DFT results

compound	symmetry	system	theory	remark	result	lab value
RuZrSr2O6	I4/m	-	DFT-PBEsol	-	DOS within ~0.2 eV of EF 0.269 states/eV per atom; spin polarization P close to the Fermi level -94.66 %; largest local magnetic moment (spin contribution) 1.388 Bohr magnetons	-
ordered Cd0.5Zn0.5Br2	-	two-dimensional crystal, on the lattice of CdZnCl4	DFT-PBE	-	mean nearest-neighbour distance 2.655 Å; thickness between the outermost atoms 3.283 Å; mean distance between the bromine site and the 3 closest atoms 2.694 Å	-
Al2InBSb4	R3m	-	DFT (LDA)	without LO-TO splitting	ω_max(Γ) 539 1/cm	-
AlTaTiC	P-3m1	P-3m1 order with 0% unlike pairs	DFT (r2SCAN)	-	DOS within ~0.4 eV of EF 0.296 states/eV per atom	-
MgLa4OS6	P6_3mc	+3% uniaxial strain along [0001], other dimensions held	DFT-PBE	-	electron effective mass 3.19 mₑ	-
SnZr2Ca3O9	P4/mmm	at 3 GPa	SCAN	-	theoretical direct band gap 4.260 eV	-
Bi2Te3	-	two-dimensional crystal, +1% biaxial strain in its plane	HSE06@PBE	-	theoretical Eg 1.26 eV	-
AlLuLa2O6	C2/m	-1.6% uniaxial strain along [001]	DFT (r2SCAN)	-	volume per atom 12.7 Å³ per atom	-
Si2C3	Imma	at 9 GPa	rev-vdW-DF2	doubtful: the k-mesh, or the interpolation on it, may be too coarse	DOS within ~0.2 eV of EF 0.233 states/eV per atom	-
Mg3As2	Pn-3m	-	DFT-PBE	-	ΔHf -0.46 eV per atom	Mg3As2 (cubic, Ia-3): formation enthalpy -421 kJ/mol
Ge5Si2C3	Cm	at 8 GPa	DFT (r2SCAN)	-	volume per atom 13.2 Å³ per atom	-
beta-Ti	-	-	DFT-PBEsol	doubtful: the cell is unstable against strain in DFT	c11 99.93 GPa; c12 119.4 GPa; c44 39.43 GPa	-
BiCu2SbS4	P2_1/m	+1.2% uniaxial strain along [010]	DFT-PBE	doubtful	electron effective mass 0.48 mₑ	-
SnSSe	-	two-dimensional crystal	HSE06@PBE	doubtful	electron affinity (EA) 4.92 eV	-
ordered ScGa0.5Al0.5O3	P-6m2	-0.75% uniaxial strain along [1-100]	DFT-PBEsol	-	electron effective mass 0.55 mₑ	-
ordered TiS0.25Se1.75	-	two-dimensional crystal, on the lattice of Sn4SSe7	hybrid DFT (HSE06)	-	theoretical Eg 1.19 eV	-
PbCu2Ag	F-43m	-	DFT-PBE	-	volume per atom 17.7 Å³ per atom	-
LiBaTeF	P4/nmm	-	SevenNet-l3i5 (machine-learned potential)	-	ΔHf -2.33 eV per atom	-
Ru2TaTi	P4/mmm	+1% biaxial strain in the (001) plane	DFT-PBEsol	-	volume per atom 14.8 Å³ per atom	-
K4HF3	P4/mmm	-	DFT-PBEsol	-	electron effective mass 0.64 mₑ	-
RuMoV2	Fm-3m	at 6 GPa	DFT-PBEsol	-	volume per atom 13.2 Å³ per atom	-
Ni5PdFeRe	P4/mmm	-	MACE-MPA-0 (machine-learned potential)	-	softest optical mode frequency at q = 0 (negative if unstable) 108.5 1/cm	-
ZrSiC2	R3m	at 2.5 GPa	LAK	-	directional harmonic mean hole mass ⟨1/mh*⟩⁻¹ 0.807 mₑ	-
ordered Cs0.5Li1.5O	P-3m1	-	PET-MAD-S 1.6 (machine-learned potential)	-	softest optical mode frequency at q = 0 (negative if unstable) -28.83 1/cm	-